DFT results

Compound & Case & Functional & Remark & Result \\
\hline
Si(100)-(2×1), with one Cl on each dimer atom & one impact of a neutral 5 eV H atom, incident along the normal, on a line that passes 1.91 Å from Si 1.2 Å below the top and 0.14 Å from Si 2.5 Å below the top, slab at 0 K, depths below the host's highest atom, negative above it & r²SCAN molecular dynamics & one trajectory, not a mean & distance from the projectile to the nearest atom at 40.2 fs 3.22 Å \\
clean Pt(111) & one impact of a neutral 4 eV Xe atom, θ$_{i}$ = 45° from the normal, impact parameters b$_{1}$ = 1.30 Å and b$_{2}$ = 0.93 Å (both top-layer Pt), T$_{s}$ = 0 K, depth = 0 at the topmost host atom, negative above & r²SCAN molecular dynamics & one trajectory, not a mean & distance from the projectile to the nearest atom at 1.3 fs 4.46 Å; distance from the projectile to the nearest atom at 27.2 fs 3.97 Å; distance from the projectile to the nearest atom at 53.7 fs 3.50 Å; distance from the projectile to the nearest atom at 80.1 fs 3.10 Å; distance from the projectile to the nearest atom at 107.1 fs 2.82 Å; distance from the projectile to the nearest atom at 136.2 fs 2.51 Å \\
clean W(100) & one impact of a neutral 8 eV He atom, normally incident, aimed 1.16 Å from one top-layer W atom and 1.63 Å from another, substrate temperature 0 K, depths relative to the highest substrate atom, negative above it & r²SCAN molecular dynamics & one trajectory, not a mean & distance from the projectile to the nearest atom at 23.8 fs 1.53 Å; distance from the projectile to the nearest atom at 28.3 fs 2.04 Å; distance from the projectile to the nearest atom at 32.1 fs 2.46 Å; distance from the projectile to the nearest atom at 35.7 fs 2.97 Å; distance from the projectile to the nearest atom at 39.2 fs 3.36 Å; distance from the projectile to the nearest atom at 42.7 fs 3.66 Å \\